First-principles data

compound; system; method; remark; result
Ru(0001) (clean surface); "RuO4 adsorbed on a full inhibitor layer of benzenethiol (bound by PhSH → C6H5S* + ½ H2; 1.9 per nm²), less one molecule per cell,, surface cell area 1.57 nm²"; transition-state theory on optB88-vdW//r2SCAN+rVV10; "not checked against measurements; with estimated vibrations"; "Arrhenius activation energy of molecular desorption (250 °C) 4.14 eV; log10 of the rate constant of molecular desorption in s⁻¹ (150 °C) -31.6; log10 of the rate constant of molecular desorption in s⁻¹ (250 °C) -22.1; log10 of the rate constant of molecular desorption in s⁻¹ (350 °C) -15.7"
TiN(111) with a complete layer of O on the next layer's N sites and H on every third O, carrying the product of O-H* + WF6 → O-WF5* + HF; H2 adsorbed, surface cell area 0.93 nm²; transition-state theory on r2SCAN+rVV10; not checked against measurements; "Arrhenius activation energy of molecular desorption (250 °C) 0.01 eV; log10 of the prefactor of molecular desorption in s⁻¹ (250 °C) 12.3; log10 of the rate constant of molecular desorption in s⁻¹ (150 °C) 12.2; log10 of the rate constant of molecular desorption in s⁻¹ (250 °C) 12.3; log10 of the rate constant of molecular desorption in s⁻¹ (350 °C) 12.3; log10 of the rate constant of molecular desorption in s⁻¹ (450 °C) 12.2"
amorphous HfO2 surface bearing 6.7 OH groups per nm²; "tetrakis(dimethylamido)hafnium adsorbed on a full inhibitor layer of imidazole (bound by imidazole + OH* → C3H3N2* + H2O; 3.3 per nm²), less one molecule per cell,, surface cell area 1.19 nm²"; transition-state theory on rev-vdW-DF2//r2SCAN+rVV10; "not checked against measurements; a better pose may have been missed; one patch of a glass that a learned potential made; with estimated vibrations"; "Arrhenius activation energy of molecular desorption (250 °C) 0.94 eV; log10 of the rate constant of molecular desorption in s⁻¹ (150 °C) 7.9; log10 of the rate constant of molecular desorption in s⁻¹ (250 °C) 10.0; log10 of the rate constant of molecular desorption in s⁻¹ (350 °C) 11.5"
native oxide of tungsten, modeled as amorphous WO3 with 4.1 OH per nm²; "HfCl4 adsorbed on a full inhibitor layer of butylphosphonic acid (bound by BuPO3H2 + OH* → PC4H10O3* + H2O; 1.4 per nm²), less one molecule per cell,, surface cell area 1.46 nm²"; transition-state theory on r2SCAN+rVV10; "not checked against measurements; one patch of a glass that a learned potential made; with estimated vibrations"; "Arrhenius activation energy of molecular desorption (250 °C) 1.15 eV; log10 of the prefactor of molecular desorption in s⁻¹ (250 °C) 17.3; log10 of the rate constant of molecular desorption in s⁻¹ (150 °C) 3.5; log10 of the rate constant of molecular desorption in s⁻¹ (250 °C) 6.1; log10 of the rate constant of molecular desorption in s⁻¹ (350 °C) 7.9"
amorphous Al2O3 with 7.2 OH per nm², carrying the product of O-H* + MoCp2H2 → O-MoH2(C5H5)* + CpH; H2 adsorbed, 1.11 nm² cell; transition-state theory on optB88-vdW//r2SCAN+rVV10; "not checked against measurements; one patch of a glass that a learned potential made; the slab has a lower form"; "Arrhenius activation energy of molecular desorption (250 °C) 0.04 eV; log10 of the rate constant of molecular desorption in s⁻¹ (150 °C) 12.3; log10 of the rate constant of molecular desorption in s⁻¹ (250 °C) 12.4; log10 of the rate constant of molecular desorption in s⁻¹ (350 °C) 12.4; log10 of the rate constant of molecular desorption in s⁻¹ (450 °C) 12.5"
bare W(110); "AlCl3 adsorbed on a full inhibitor layer of butanethiol (bound by BuSH → C4H9S* + ½ H2; 6.1 per nm²), 1.48 nm² cell"; transition-state theory on optB88-vdW//r2SCAN+rVV10; "not checked against measurements; with estimated vibrations"; "Arrhenius activation energy of molecular desorption (250 °C) 0.37 eV; log10 of the rate constant of molecular desorption in s⁻¹ (150 °C) 11.6; log10 of the rate constant of molecular desorption in s⁻¹ (250 °C) 12.5; log10 of the rate constant of molecular desorption in s⁻¹ (350 °C) 13.0"
amorphous SiO2 surface bearing 4.1 OH groups per nm²; "dicarbonyl(methylcyclopentadienyl)(nitrosyl)molybdenum adsorbed on a full inhibitor layer of bis(dimethylamino)dimethylsilane (bound by SiMe2(NMe2)2 + H* → SiC4H12N* + C2H7N; 2.1 per nm²), less one molecule per cell,, surface cell area 1.45 nm²"; transition-state theory on ωB97M-V//r2SCAN+rVV10; "not checked against measurements; one patch of a glass that a learned potential made; the reference layer relaxed to a lower form; the slab has a lower form; with estimated vibrations"; "Arrhenius activation energy of molecular desorption (250 °C) 0.77 eV; log10 of the rate constant of molecular desorption in s⁻¹ (150 °C) 8.7; log10 of the rate constant of molecular desorption in s⁻¹ (250 °C) 10.5; log10 of the rate constant of molecular desorption in s⁻¹ (350 °C) 11.7"
amorphous MoO3 with 4.1 OH per nm² (a model of molybdenum's native oxide), carrying the product of O-H* + Ru(tmm)(CO)3 → O-Ru(CO)3(tmm·H)*; H2 adsorbed, surface cell area 1.46 nm²; transition-state theory on optB88-vdW//r2SCAN+rVV10; "not checked against measurements; one patch of a glass that a learned potential made"; "Arrhenius activation energy of molecular desorption (250 °C) 0.12 eV; log10 of the rate constant of molecular desorption in s⁻¹ (150 °C) 11.1; log10 of the rate constant of molecular desorption in s⁻¹ (250 °C) 11.3; log10 of the rate constant of molecular desorption in s⁻¹ (350 °C) 11.5; log10 of the rate constant of molecular desorption in s⁻¹ (450 °C) 11.6"
Mo(110) (clean surface); "MoO2Cl2 adsorbed on a full inhibitor layer of benzoic acid (bound by PhCOOH → C7H5O2* + ½ H2; 2.0 per nm²), surface cell area 1.54 nm²"; transition-state theory on optB88-vdW//r2SCAN+rVV10; "not checked against measurements; with estimated vibrations"; "Arrhenius activation energy of molecular desorption (400 °C) 1.79 eV; log10 of the rate constant of molecular desorption in s⁻¹ (250 °C) 0.9; log10 of the rate constant of molecular desorption in s⁻¹ (400 °C) 4.8; log10 of the rate constant of molecular desorption in s⁻¹ (550 °C) 7.2"
bare Si0.5Ge0.5(100), with buckled dimers (p(2×2)); Si3H8 adsorbed, 1.22 nm² cell; transition-state theory on rev-vdW-DF2//r2SCAN+rVV10; "not checked against measurements; one random arrangement of the alloy"; "Arrhenius activation energy of molecular desorption (250 °C) 0.63 eV; log10 of the rate constant of molecular desorption in s⁻¹ (150 °C) 9.5; log10 of the rate constant of molecular desorption in s⁻¹ (250 °C) 11.0; log10 of the rate constant of molecular desorption in s⁻¹ (350 °C) 11.9; log10 of the rate constant of molecular desorption in s⁻¹ (450 °C) 12.6"
bare c-TaN(100) (distorted); butanethiol adsorbed, surface cell area 1.54 nm²; transition-state theory on rev-vdW-DF2//r2SCAN+rVV10; "not checked against measurements; a structure isn't fully relaxed; its electronic state is in doubt; the ideal slab's distortion is peculiar to this cell"; "Arrhenius activation energy of molecular desorption (250 °C) 1.13 eV; log10 of the rate constant of molecular desorption in s⁻¹ (150 °C) 4.4; log10 of the rate constant of molecular desorption in s⁻¹ (250 °C) 7.0; log10 of the rate constant of molecular desorption in s⁻¹ (350 °C) 8.7; log10 of the rate constant of molecular desorption in s⁻¹ (450 °C) 9.9"
bare Cu(111); "(cyclopentadienyl)tris(dimethylamido)hafnium adsorbed on a full inhibitor layer of (dimethylamino)dimethyl(octyl)silane (bound by SiMe2(nOct)(NMe2) → SiC12H28N* + ½ H2; 1.3 per nm²), less one molecule per cell,, 1.48 nm² cell"; transition-state theory on optB88-vdW//r2SCAN+rVV10; "not checked against measurements; with estimated vibrations"; "Arrhenius activation energy of molecular desorption (250 °C) 1.49 eV; log10 of the rate constant of molecular desorption in s⁻¹ (150 °C) 1.3; log10 of the rate constant of molecular desorption in s⁻¹ (250 °C) 4.8; log10 of the rate constant of molecular desorption in s⁻¹ (350 °C) 7.1"
native cobalt oxide, modelled as wurtzite CoO(0001) with 5.7 bridging OH/nm²; "MoO2Cl2 adsorbed on a full inhibitor layer of butylphosphonic acid (bound by BuPO3H2 → PC4H10O3* + H*; 2.8 per nm²), less one molecule per cell,, surface cell area 1.40 nm²"; transition-state theory on r2SCAN+rVV10; "not checked against measurements; with estimated vibrations"; "Arrhenius activation energy of molecular desorption (400 °C) 2.12 eV; log10 of the prefactor of molecular desorption in s⁻¹ (400 °C) 17.7; log10 of the rate constant of molecular desorption in s⁻¹ (250 °C) -2.7; log10 of the rate constant of molecular desorption in s⁻¹ (400 °C) 1.8; log10 of the rate constant of molecular desorption in s⁻¹ (550 °C) 4.7"